Calculated properties

## trigonal LiGeBiTe$_{3}$ (P3m1)
MACE-MPA-0 (machine-learned potential) results
E$_{f}$: -0.4 eV atom⁻¹

## IrCu4Al2 (R-3m)
HSEsol results
theoretical bandgap energy: 0.0 eV